Simulation summary

PBEsol+DMFT at 600 K with a fixed double counting gives cobalt palladium gallium sulfide (Co2Pd5GaS2) (space group No. 139) (double counting: fixed, bands: pbesol, kelvin: 600) a minimum of the magnetic-ion character at the VBM and at the CBM (DMFT, 0 if gapless or if the gap is set by a wide band) of 0.00 %.
r²SCAN+U gives Ba8Y4CuW3O24 (space group I4/mmm) a density ρ of 6.80 g/cm3 and an energy relative to competing phases of 19 meV atom⁻¹.
DFT (r2SCAN) gives HfMo2Mn (space group P3m1) a formation energy of -0.03 eV per atom.
r²SCAN+rVV10 gives S7SeSn8 (space group No. 146) a calculated bandgap energy of 1.26 eV.
DFT (r2SCAN) predicts that HfTa2W3 intermetallic (space group No. 160) has a density ρ of 16.72 g/cm3, a cohesive energy (E_coh) of 7.79 eV per atom and a DOS at EF of 0.339 per eV per atom.
DFT (r2SCAN) gives calcium iron arsenide (CaFe8As24) (space group No. 200) (no spin) a density ρ of 6.72 g/cm3, a cohesive energy (E_coh) of 3.41 eV per atom and a DOS at EF of 0.849 per eV per atom.
r²SCAN+rVV10 gives NiZrSe5 (space group P21/m) a density ρ of 5.85 g/cm3, an energy relative to competing phases of 32 meV atom⁻¹, a cohesive energy (E_coh) of 4.31 eV per atom and a DOS at EF of 0.21 per eV per atom.
r²SCAN+rVV10 gives BiSbTe3 (space group No. 11) a V/N of 34.2 Å^3/atom.
r²SCAN+rVV10 predicts that Mg2CoSe3 (space group Pmm2) has a highest magnetic moment on any atom of 2.21 Bohr magnetons, a magnetic polarization J of 0.00 T, a magnitude of the spin polarisation of the Fermi-level density of states of 0.00 % and a magnetic energy difference ΔE = E_other − EFM (lowest-energy other order) of -182 meV per magnetic atom.
DFT (r2SCAN) predicts that RuSi3 (space group Cmce) has a V/N of 15.1 Å^3/atom.
r²SCAN+U gives Br2Cs3FFeI3 (space group No. 7) a highest magnetic moment on any atom of 3.67 Bohr magnetons, a magnetic polarization J of 0.00 T and a magnetic energy difference ΔE = E_other − EFM (lowest-energy other order) of -10 meV per magnetic atom.
G0W0 with the Bethe-Salpeter equation (from r²SCAN) gives β-B2O3 (remark: estimated for the indirect exciton, with the direct one at 11.39 eV) a calculated optical energy gap from BSE on top of G0W0 of 11.13 eV. In the lab, B2O3 (phase not stated) shows a band gap of 9.0 eV.
DFT (r2SCAN) gives As3ScSe6 (space group No. 15) a density ρ of 4.52 g/cm3, an energy relative to competing phases of 6 meV atom⁻¹ and a cohesive energy (E_coh) of 3.37 eV per atom.
DFT (r2SCAN) gives iron nitride (Fe5N) (space group No. 187) a V/N of 11.1 Å^3/atom.
DFT-PBEsol predicts that VPdZn6 intermetallic (space group No. 123) has a V/N of 13.8 Å^3/atom.
DFT (r2SCAN) predicts that TbMoFe11 (space group Imm2) (remark: 4f moments left out) has a highest magnetic moment on any atom of 2.95 Bohr magnetons, a magnetic polarization J of 1.74 T, a magnitude of the spin polarisation of the Fermi-level density of states of 4 % and a magnetic energy difference ΔE = E_other − EFM (lowest-energy other order) of 63 meV per magnetic atom.
r²SCAN+DMFT at 600 K with a fixed double counting gives lutetium iron cobalt carbide (Lu3FeCo2C3) (space group No. 115) (double counting: fixed, bands: r2scan, kelvin: 600) a minimum of the magnetic-ion character at the VBM and at the CBM (DMFT, 0 if gapless or if the gap is set by a wide band) of 0.00 %.
DFT (r2SCAN) predicts that lithium titanium cobalt carbide (LiTi9Co2C9) (space group No. 123) has a V/N of 10.5 Å^3/atom.
r²SCAN+rVV10 gives lanthanum molybdenum arsenide (La3MoAs5) (space group No. 62) a calculated smallest direct band-gap energy Eg,dir of 0.19 eV.
r²SCAN+rVV10 predicts that nickel scandium aluminum sulfide (NiScAlS4) (space group No. 36) has a density ρ of 3.26 g/cm3, an energy relative to competing phases of 26 meV atom⁻¹ and a cohesive energy (E_coh) of 4.96 eV per atom.
r²SCAN+rVV10 predicts that Pt3P4 (space group P-1) has a magnetic moment of 0.00 μB per atom.
r²SCAN with spin-orbit coupling in second variation predicts that chromium sulfide (Cr3S4) (space group No. 141) has a r2SCAN orbital moment on the atom with the largest magnetic moment of -0.026 Bohr magnetons.
hybrid DFT (HSE06) predicts that Ba2BiSbSr2Te (space group No. 24) has a calculated bandgap energy of 1.55 eV.
DFT (r2SCAN) predicts that BiMn2O3ScSr (space group No. 107) (remark: not an altermagnet) has a degree of spin polarisation of a current flowing in the best direction of 0.00 %, a largest altermagnetic band splitting of 0.00 eV and a mean altermagnetic band splitting of 0.000 eV.